Calculated properties

Q: What does r²SCAN give for Rb3AuF8 (P63mc)?
A: The volume per atom is 18.1 A^3/atom.

Task: estimate the r²SCAN result for V5Re4 (I4/mmm).
Answer: volume per atom 13.8 A^3/atom

Q: What does r²SCAN give for Na$_4$LiCe$_3$S$_8$ (No. 166)?
A: The volume per atom is 23.2 A^3/atom.

Q: What does r2SCAN+rVV10 give for Y$_8$SbAs$_3$Te$_4$ (No. 166)?
A: The volume per atom is 27.4 A^3/atom.

Q: What does r2SCAN+rVV10 give for PbSiSe$_3$ (No. 12)?
A: The volume per atom is 27.6 A^3/atom.

Q: What does r²SCAN give for SrIrPt (No. 74)?
A: The volume per atom is 19.4 A^3/atom.

Task: estimate the r²SCAN result for HfTi6Sn6 (P6/mmm).
Answer: volume per atom 20.3 A^3/atom

Q: What does r2SCAN+rVV10 give for PdTe2O5 (C2/c)?
A: The volume per atom is 14.6 A^3/atom.

Task: estimate the r²SCAN result for NiAgZn6 (P4/mmm).
Answer: volume per atom 13.7 A^3/atom

Task: estimate the r2SCAN+rVV10 result for C14H14BrNO2 (Cc).
Answer: volume per atom 9.8 A^3/atom

Q: What does r²SCAN give for Sr2NiCu3As4 (P-4m2)?
A: The volume per atom is 18.3 A^3/atom.

Task: estimate the r²SCAN result for Zr$_2$MnRu$_5$B$_2$ (No. 127).
Answer: volume per atom 13.3 A^3/atom